Computed values

Q: What does r2SCAN+rVV10 give for the •Si≡Si3 defect near the Al₂O₃/Si(001) interface (0.9 Å into the Si from interface 1, the upper (001) face of Si against Al2O3, total charge 0, reaction: Si-H + NH3 → Si-NH2 + H2) (remark: one path at one site in one model; an end point may not be fully relaxed; not checked against measurements)?
A: The final-state energy minus the summed energies of the separate neutral passivated site and gas-phase NH₃ molecule is -0.15 eV.